Simulation summary

LDA run on Ag2AuMg3Pd6 (space group C2/m, No. 12) (remark: doubtful: it includes the strain energy of another functional's geometry) finished: energy of formation = -0.5 eV per atom